Simulation summary

* gaseous RhCp(SMe2)⁺, doublet, cation of: (cyclopentadienyl)(dimethyl sulfide)rhodium: ωB97X-D3(BJ) charge on the Rh atom from Hirshfeld population analysis (HPA) 0.38 e, Cp ligand charge (Hirshfeld) 0.25 e, Hirshfeld charge on the dimethyl sulfide ligand 0.36 e, Hirshfeld spin density on Rh 0.70, Hirshfeld spin on Cp 0.26, Hirshfeld spin population on the dimethyl sulfide ligand 0.04